DFT results

At the r²SCAN+rVV10 level, a surface O atom (bonded to 3 Hf, and to Hf of the adsorbate; 1.0 Å below the adsorbate-free surface's top heavy atom) beside the adsorbed product of the step (O)2Hf(NEtMe)2* + H2O → (O)2Hf(NEtMe)(OH)* + HNEtMe (earlier: Hf(NEtMe)4 binds at O-H and loses NEtMe as HNEtMe, then the grafted group loses NEtMe as HNEtMe to another O-H) on hydroxylated monoclinic HfO2(-111) surface (2.3 terminal OH/nm², 2.3 bridging OH/nm²) (adsorption density 0.76 nm⁻²) (remark: the product may have lower forms) shows a shortest O-Hf bond distance of 2.09 Å, a d_max(O–Hf) of 2.41 Å and a r(O_surf–Hf_ads) of 2.26 Å.